Simulation summary

According to r2SCAN+U, Ba4Pu3O10 (C2/m) has an atomic volume of 17.9 A^3/atom.
According to DFT-r2SCAN, Sr2PdPt3In4 (P-4m2) has a 4d-projected electron count per Pd site in the occupied bands of 9.5, an occupied Pd 4d band centre relative to EF of -2.94 eV, a 5d-projected electron count per Pt site in the occupied bands of 9.2, an occupied Pt 5d band centre relative to EF of -3.09 eV, a 5s-projected electron count per In site in the occupied bands of 1.3 and an occupied In 5s band centre relative to EF of -5.79 eV.
At the GW (G0W0 from HSE06) level, cubic dimagnesium stannide shows a calculated VBM–CBM gap of 0.48 eV. Experiment gives it a band gap of 0.33 eV (0 K, indirect).
At the DFT-r2SCAN level, NaTl(BF4)2 (P-3) shows a principal component of the electric field gradient at the sodium site of -0.33 ×10²¹ V/m², a Na-site field-gradient asymmetry parameter of 0.00, an unsigned quadrupole coupling constant (QCC) of Na of 0.833 MHz, a highest Na NQR frequency of 0.416 MHz, a principal component of the electric field gradient at the thallium site of 0.45 ×10²¹ V/m² and a Tl-site field-gradient asymmetry parameter of 0.00.
At the DFT-r2SCAN level, TiTa2W3 (P4/mmm) shows a reflectivity at 450 nm of 48 %, a reflectivity at 550 nm of 46 %, a reflectivity at 633 nm of 50 % and a reflectivity at 650 nm of 52 %.
According to DFT-r2SCAN, RaEuTa2O7 (Immm) has an atomic volume of 14.8 A^3/atom.
According to DFT-r2SCAN, WMoCo2P4 (P-6m2) (remark: metallic, and in good metals electrons carry most of the heat) has a Pugh's ratio B/G of 1.66, a longitudinal wave speed cL of 6.98 km s⁻¹, a transverse wave speed cT of 4.03 km s⁻¹, an average acoustic velocity of 4.48 km s⁻¹, a Debye temperature TD of 566 K and a minimum lattice thermal conductivity of 1.5 W/m·K.
At the r2SCAN+U+rVV10 level, RbLiMnBr4 (P21/m) shows a calculated VBM–CBM gap of 4.07 eV.
At the DFT-HSE06 level, Sr(OH)Cl·4H2O (P-1) shows a calculated direct gap Eg^dir of 6.35 eV and a calculated fundamental gap including spin–orbit effects of 6.35 eV.
At the r2SCAN+rVV10 level, NaCl-type praseodymium monophosphide shows a plasma frequency ωp of 1.79 eV, a root mean square (RMS) electron velocity on the Fermi surface of 6.24 ×10⁵ m/s and a product of resistivity and mean free path of 97.8 ×10⁻¹⁶ Ω m².
According to r2SCAN+U, FeWO3F2 (Cmcm) has an energy above the hull (EAH) of 6 meV per atom and a crystallographic density Dx of 5.96 g/cm³.
According to DFT-r2SCAN, Li2CaUSe4 (P2/m) has a principal component of the electric field gradient at the calcium site of 0.63 ×10²¹ V/m², a Ca-site field-gradient asymmetry parameter of 0.45, an unsigned quadrupole coupling constant (QCC) of Ca of 0.626 MHz and a highest Ca NQR frequency of 0.131 MHz.
According to DFT-r2SCAN, BaIn6Ge2 (P4/mmm) has a plasma frequency ωp of 5.40 eV, a root mean square (RMS) electron velocity on the Fermi surface of 8.00 ×10⁵ m/s, a product of resistivity and mean free path of 14.4 ×10⁻¹⁶ Ω m², a minimum plasma frequency of 5.28 eV, a Drude plasma energy (maximum over directions) of 5.46 eV and a resistivity × MFP along the best axis of 14.3 ×10⁻¹⁶ Ω m².
According to DFT-r2SCAN, TaMo (Cmmm) has an interband part of Im ε(ω) at a photon energy of 0.5 eV of 40, an interband part of Im ε(ω) at a photon energy of 0.75 eV of 32, an interband part of Im ε(ω) at a photon energy of 1 eV of 28, an interband part of Im ε(ω) at a photon energy of 1.25 eV of 26, an interband part of Im ε(ω) at a photon energy of 1.5 eV of 27 and an interband part of Im ε(ω) at a photon energy of 2 eV of 24.
According to DFT-r2SCAN, Zr3CoGa5 (P-62m) has a dip position in the reflection spectrum of 400 nm and a reflectance at the local minimum of the reflection spectrum of 47 %.
At the DFT-r2SCAN level, Ca12Ag6Sn (Im-3) shows a principal component of the electric field gradient at the calcium site of 1.10 ×10²¹ V/m², a Ca-site field-gradient asymmetry parameter of 0.12, an unsigned quadrupole coupling constant (QCC) of Ca of 1.09 MHz, a highest Ca NQR frequency of 0.233 MHz, a principal component of the electric field gradient at the silver site of 8.50 ×10²¹ V/m² and an Ag-site field-gradient asymmetry parameter of 0.62.
According to DFT-r2SCAN, CaNiAgGe (P4/nmm) has a real part of the dielectric function at 633 nm of -6.8 and an Im(ε) at 633 nm of 11.
At the DFT-r2SCAN level, Ta4Mo3Ir (Pmmm) shows a shear modulus of 103 GPa, a modulus of elasticity of 272 GPa, a Poisson ratio (ν) of 0.32, a crystallographic density Dx of 15.2 g/cm³, a hydrostatic bulk modulus of 255 GPa and an elastic anisotropy (universal index) of 0.21.
At the DFT-r2SCAN level, MnPdSi (P-62m) shows a logarithmic derivative of the magnetic moment with respect to volume of 0.63 and a hydrostatic bulk modulus of 142 GPa.
At the DFT-r2SCAN level, Y4IrGe3 (Pmm2) shows a 4p-projected electron count per Ge site in the occupied bands of 3.0 and an occupied Ge 4p band centre relative to EF of -2.80 eV.
According to r2SCAN+rVV10, BaSbO2At (Cmcm) has an energy above the hull (EAH) of 0.0 meV per atom, a crystallographic density Dx of 6.64 g/cm³ and an E_form (SOC) of -1.966 eV/atom.
At the DFT-r2SCAN level, SrMg2Hf2O7 (I4/mmm) shows an unsigned quadrupole coupling constant (QCC) of Mg of 7.70 MHz, a highest Mg NQR frequency of 2.31 MHz, a principal component of the electric field gradient at the hafnium site of 0.62 ×10²¹ V/m², a Hf-site field-gradient asymmetry parameter of 0.00, an unsigned quadrupole coupling constant (QCC) of Hf of 50.2 MHz and a highest Hf NQR frequency of 10.8 MHz.
According to r2SCAN+rVV10, C3H3F3LiNO3S (P21/c) has a calculated hydrostatic deformation potential of the lowest direct gap (dE/d ln V) of -1.93 eV and a hydrostatic bulk modulus of 12.7 GPa.
At the DFT-r2SCAN level, SrPd7Bi2P2 (C2/m) shows an interband part of Im ε(ω) at a photon energy of 0.5 eV of 52, an interband part of Im ε(ω) at a photon energy of 0.75 eV of 38, an interband part of Im ε(ω) at a photon energy of 1 eV of 30, an interband part of Im ε(ω) at a photon energy of 1.25 eV of 26, an interband part of Im ε(ω) at a photon energy of 1.5 eV of 18 and an interband part of Im ε(ω) at a photon energy of 2 eV of 16.